Compound	Space group	System	Method	Result	measured
ReB₃	R3̄m, No. 166	-	SG4	density of states N(E) averaged over approximately EF ± 0.2 eV 0.329 states/eV per atom	-
IrSF	P3m1, No. 156	at 4 GPa	PBEsol+D3(BJ)-ATM+SOC	frequency of the lowest Γ-point optical mode (negative values denote imaginary frequencies) 257.3 cm^-1	-
Mg3AuN	Pm-3m	-	optB88-vdW	formation energy per atom -0.75 eV per atom	-
CdGeAs₂	P4̄m2, No. 115	-	DFT (LDA)	formation energy per atom 0.01 eV per atom	CdGeAs2 (I-42d): formation enthalpy -64.8 kJ/mol